DFT results

Sr₂PdAg, thin film exposing the (110) face, thickness: approx. 13 Å by DFT-PBEsol → unit-cell parameter a 5.292 angstrom, lattice parameter b 7.483 angstrom, mean nearest-neighbor separation 3.096 angstrom, thickness t measured between outermost atomic centres 10.92 angstrom
(112̄0)-oriented Ni₂In₃ surface in P3̄m1, 6.5 Å thin film by DFT-HSE06 → electron work function 4.35 eV
Ag5Al in P4/mmm, neutral Ag vacancy (site 2 of 3), 24-atom cell by AM05 → average DOS within approximately ±0.4 eV of the Fermi level 0.299 states/eV per atom
Ti3AgAl4 in P2/m, W substituting for Ti (next to 8 Al and 4 Ti), 16.7% W by DFT-r2SCAN → average DOS within approximately ±0.4 eV of the Fermi level 0.575 states/eV per atom
germanium dioxide (GeO₂) in Pna2₁, (010) surface, 7.2 Å thin film by DFT-PBEsol → CBM depth below vacuum 5.64 eV
CaAg2Ga in Pnma, (100) surface, 7.7 Å film by DFT (LDA) (remark: doubtful: it includes the strain energy of another functional's geometry) → surface formation energy 1.13 J m⁻²
(110)-oriented Ti₄Ru₅Sn surface in P4/mmm, 8.7 Å thin film by DFT-r2SCAN → average DOS within approximately ±0.2 eV of the Fermi level 0.598 states/eV per atom
CdGa₂GeO₆ in C2/c by DFT-PBEsol → bulk modulus B_0 100 GPa
(101̄1)-oriented bcc vanadium surface, 10.2 Å thin film by rev-vdW-DF2 (remark: doubtful: it includes the strain energy of another functional's geometry) → surface formation energy 2.63 J m⁻²; vs lab value: V (bcc, Im-3m): mean surface energy 2.5 J/m²
NiNb₂S₆ in C2/m, neutral V_Nb, relative to the pure elements, supercell of 27 atoms by MACE-MPA-0 (machine-learned potential) (remark: doubtful: it includes the strain energy of another functional's geometry) → E_f 5.11 eV
MnRu2Sn in Fm-3m, (110) surface, 4.3 Å film by r2SCAN+rVV10 (remark: not the ground state; doubtful) → surface formation energy 2.06 J m⁻²
Cu₂InBi₂Se₂O₄ in I4/mmm, Ge_In, substitution level 1/4 by DFT-HSE06 (remark: doubtful: it includes the strain energy of another functional's geometry) → substitutional energy 0.62 eV